formula  symmetry  system  functional  remark  result
BiNi6Sb  Cmmm  -  vdW-DF2  doubtful: it relaxed to a cell whose proportions differ from the given one's by over 8%  density of states within about 0.2 eV of the Fermi level 1.019 states/eV per atom
Nb3Ru2Mo2  R-3m  -  DFT-HSE06  -  volume 16 Å³ per atom
TaBi2NaO6  R3  +3% biaxial strain parallel to (10-10)  DFT-PBEsol  -  lowest optical phonon at the zone centre (negative if imaginary) 75.96 cm⁻¹; mean electronic relative permittivity 5.434; long-wavelength refractive index (mean over directions) 2.331
BeZn3Te4  P-43m  +3% biaxial strain in the (001) plane, other dimensions held  TM  -  computed band gap 1.8 eV
ThCdNAs  R-3m  +0.75% uniaxial strain along [11-20]  SevenNet-0+D3(BJ) (machine-learned potential)  without LO-TO splitting  highest zone-center phonon 550 cm⁻¹
NaLiBe2Bi2  P-3m1  -  PET-OMAD-S (machine-learned potential)  -  lowest optical phonon at the zone centre (negative if imaginary) 29.87 cm⁻¹
Mo3Ta2N5  P-6m2  -  DFT-PBEsol  -  formation energy -0.8 eV per atom
Co5Al4Ge  P4/mmm  +0.5% uniaxial strain along [001]  DFT-PBEsol  -  magnetic moment 0.1 μB per atom